Simulation summary

With HSE06 + SOC, we obtain for B in a void of the film (site 1, with no as neighbours) at a contact of amorphous Ti0.50(Si,Ge)0.50 on Si0.5Ge0.5, wide sample 8 a segregation energy relative to the bulk of -0.15 eV and an n-SBH change of -0.101 eV.
With r²SCAN (our DFT code, on VASP's structure, spin orbit: False), we obtain for Sn for Si in plane 1 (site 1, with 1 Mo and 4 Si as neighbours) at a contact of amorphous Mo0.33Si0.67 on Si, sample 2 a segregation energy relative to the bulk of -0.2 eV and an n-SBH change of 0.043 eV.